Compound & Symmetry & Case & Functional & Density of states within about 0.2 eV of the Fermi level [states/eV per atom] \\
\hline
fcc metallic silver & - & (311)-oriented surface, 15.9 Å slab & WC & 0.282 \\
tetragonal La$_2$Sb & P4/nmm & (101)-oriented surface, 8.2 Å slab & r2SCAN+SOC & 1.144 \\
Sc4Co2Cu & R-3m & (0001) surface, 7.0 Å film & r2SCAN meta-GGA & 0.921 \\
Rh$_3$Sn$_4$ & - & film with its surfaces parallel to the (100) planes, about 12 Å thick, with nickel in place of the outermost rhodium & DFT (PBEsol) & 0.579 \\